Simulation summary

amorphous SiO2 with 4.1 OH per nm², reaction [C4H9O3P]H* + Hf(NMe2)4 → [C4H9O3P]Hf(NMe2)3* + HNMe2 (Hf(NMe2)4 = tetrakis(dimethylamido)hafnium) at a full inhibitor layer of butylphosphonic acid (bound by BuPO3H2 + OH* → PC4H10O3* + H2O; 3.4 per nm²), less one molecule per cell,, 1.45 nm² cell | ωB97M-V//r2SCAN+rVV10 (remark: not checked against measurements; a chelated product may be lower; one patch of a glass that a learned potential made; the slab has a lower form) | ΔEr for forming the adsorbed products from the non-interacting reactants -3.36 eV | ΔE_rxn (separated reactants → separated products) -2.25 eV
gaseous WF2Cl2, name: dichlorodifluorotungsten | r2SCAN-D4//ωB97X-D3(BJ) (remark: not checked against measurements) | vertical ionization energy 8.42 eV | AIE 7.99 eV | vertical first electron affinity 0.90 eV | adiabatic electron affinity 2.33 eV | E(neutral) − E(anion) at the anion's equilibrium geometry 2.57 eV
amorphous InGaZnO₄ with a low mass density of 5.53 g cm⁻³, Ga atom (neighbours O at 1.82, 1.86 and 1.88 Å; nearest metal In at 2.97 Å; 3.99 Å from the defect) with the most spin in its sphere at an O vacancy (charge +1; the missing O was bonded to 1 Ga and 2 Zn; nearest metals Ga at 1.8 Å, Zn at 1.9 Å, Zn at 2.2 Å, Zn at 3.2 Å and Zn at 3.5 Å) | DFT-r2SCAN (remark: a learned potential made the glass; this form is never the stable one in HSE06) | integrated s spin density within the atom's PAW sphere 0.084 electrons | α minus β p-electron population in the atom's PAW sphere 0.088 electrons | l = 2 spin population in the atom's PAW augmentation sphere 0.012 electrons
palladium monosilicide (#62), 0.2 atomic percent excess palladium | r2SCAN + transition-state theory with r2SCAN vibrations (remark: this method missed its lab check on diffusion in compounds; a lower path may exist) | Ea of Si net-transport diffusivity (not tracer) at 300 °C, ∥ c 1.11 eV | log10 D_Si (cm²/s) at 100 °C, ∥ c, net transport, not tracer -18.2 | log10 D_Si (cm²/s) at 300 °C, ∥ c, net transport, not tracer -13.0 | log10 D_Si (cm²/s) at 400 °C, ∥ c, net transport, not tracer -11.5 | frequency factor D0 for net transport of silicon along c, as distinct from tracer diffusion 0.0006 cm²/s | Va of D_Si parallel to the c-axis (net-transport diffusivity, not tracer) 0.39 atomic volumes
the aqueous equilibrium [SbCl(OH)5]⁻ + Cl⁻ + H⁺ ⇌ [SbCl2(OH)4]⁻ + H2O | PBE0-D3(BJ)/SMD//B3LYP-D4 with no outer waters and a literature proton hydration energy (remark: not checked against measurements, and ωB97M-V/SMD's mean absolute error on binding constants is 8.1 log units) | log10(Keq) at T = 25 °C 8.6
indium zinc oxide (amorphous, 1 In per 3 Zn), O atom (of those within 4 Å) whose 1s level changes most at an O vacancy (charge 0) | HSE06 on r2SCAN geometries (remark: such values missed their lab check; a learned potential made the glass; most sites may ionize in a larger cell; some sites aren't minima in HSE06; some sites include a lasting rearrangement of the glass) | mean absolute nuclear quadrupole coupling constant C_Q of oxygen-17 across 16 sites 2.60 MHz | 16-site minimum of the magnitude of C_Q = eQV_zz/h for O-17 1.00 MHz | largest absolute ¹⁷O quadrupole coupling constant C_Q among 16 sites 4.41 MHz | standard deviation (1σ) of the magnitude of the ¹⁷O quadrupolar coupling constant C_Q over 16 sites 0.84 MHz | absolute value of C_Q(¹⁷O), averaged over the 3 sites with 3 In + 1 Zn coordination 2.59 MHz | absolute value of C_Q(¹⁷O), averaged over the 8 sites with 1 In + 3 Zn coordination 2.48 MHz
the reaction MoO2(NH2)Cl2* → MoO2(HCl)(NH)Cl* on Mo/N-terminated β-Mo2N(001) | harmonic transition-state theory on optB88-vdW//rev-vdW-DF2 (remark: the same calculation in rev-vdW-DF2 missed its lab check on barriers) | log10 kf(200 °C) in s⁻¹ -1.0 | log10 kf(300 °C) in s⁻¹ 1.5 | log10 kf(400 °C) in s⁻¹ 3.2 | log10 of the reverse rate constant in s⁻¹ at 300 °C 11.3
structurally rearranged OH-functionalized amorphous Al₂O₃ that has adsorbed 0.9 HF molecules per square nanometer, reaction HF(g) → HF(surface, split or whole), 1.11 nm² supercell | r2SCAN+rVV10 (remark: not checked against measurements; a rebuilt layer, which a real surface needn't reach; one patch of a glass that a learned potential made) | ΔEr averaged over coverage from 0 to this value -1.93 eV
polar orthorhombic (Pca21) Hf0.5Zr0.5O2 with La on 12.5% of the cation sites, Si on 6.25% of the cation sites and compensating vacancies on 3.12% of the O sites, stress-free, one quasi-random Hf13Zr13La4Si2O62 cell | r2SCAN+rVV10 | density ρ 7.571 g/cm3 | effective polar-mode frequency 277 1/cm
amorphous HfO₂ with 0.8 oxygen atoms per nm² of its clean surface exchanged for chlorine at 2 Cl per O, 1.20 nm² supercell | RPBE//r2SCAN+rVV10 (remark: one patch of a glass that a learned potential made) | shift of the vacuum level from the unmodified surface, relative to the potential deep in the slab 0.51 eV
ferroelectric LiNbO3 (R3c), La on Li's site | r2SCAN with HSE06 band edges (remark: the carriers may be the host's own; a charge may not be stable; a further charge may be stable) | highest stable charge q 3 e
a-MoO₃ with 4.1 OH/nm² (Mo native oxide model), reaction HfCpCl3 → Hf(C5H5)Cl2* + Cl* (HfCpCl3 = trichloro(cyclopentadienyl)hafnium), supercell area 1.46 nm², p_gas = 10 Pa | transition-state theory on optB88-vdW//r2SCAN+rVV10 (remark: r2SCAN+rVV10 missed its lab check on sticking probabilities; from a constrained structure, not a true saddle; one patch of a glass that a learned potential made; the product can fall back, so it assumes a further step that takes 1 s; with estimated vibrations) | log10 of the site-normalized net reaction rate in s⁻¹ at 150 °C, with competing channels neglected -2.0 | log10 of the site-normalized net reaction rate in s⁻¹ at 250 °C, with competing channels neglected -4.5 | log10 of the site-normalized net reaction rate in s⁻¹ at 350 °C, with competing channels neglected -6.2 | log10 of the site-normalized net reaction rate in s⁻¹ at 450 °C, with competing channels neglected -7.4
gas-phase electron-impact dissociative ionization e + OsF₆ → OsF₅⁺ + F + 2e | ωB97M-V//ωB97X-D3(BJ) (remark: not checked against measurements) | reaction threshold energy from thermochemistry at 0 K 14.56 eV
adsorbed layer of N atoms on Pt(111), supercell area of 1.29 nm² | rev-vdW-DF2 | eΦ at an adsorbate coverage of 11.7 per nm² 6.75 eV | mean Bader partial charge summed over each adsorbate, at 11.7 adsorbates per square nanometer -0.54 e | eΦ at an adsorbate coverage of 14.8 per nm² 7.33 eV | mean Bader partial charge summed over each adsorbate, at 14.8 adsorbates per square nanometer -0.51 e
(111)-oriented Si surface capped with H atoms, reaction AsH3(g) + H* → AsH2* + H2(g) (exchange with a surface group; the two bonds swap partners) at a surface Si atom, cell area 1.15 nm² | rev-vdW-DF2//r2SCAN+rVV10 (remark: not checked against measurements) | transition-state energy above the adsorbed reactants 1.80 eV | saddle-point energy relative to the reactant asymptote 1.65 eV | reverse energy barrier from the product state before desorption 2.17 eV | overall energy barrier including desorption (largest rise from any state to a subsequent one) 1.80 eV
Ni in place of one Si atom 4.5 Å below the Si-terminated IrSi(011) surface, axes b < a < c | RPBE on rescaled rev-vdW-DF2 geometries (remark: the same calculation in rev-vdW-DF2 missed its lab check on pure metals) | substitution energy relative to bulk Si and ferromagnetic bulk Ni 2.68 eV